Calculated properties

Mo2Co2NiSi4 (P3m1)
functional: GGA-PBEsol
density of states within about 0.2 eV of the Fermi energy: 0.488 states/eV per atom

Mg2Zn3O5 (R3m)
functional: SevenNet-0 (machine-learned potential)
cell volume per atom: 12.4 A^3/atom

Cd3SeTe2 (P3m1), +2% uniaxial strain along [0001], other dimensions held
functional: r²SCAN
calculated band-gap energy: 0.63 eV

TiReS4 (P-6m2)
functional: PBE+D3(BJ)
magnetization M: 0.10 μB/atom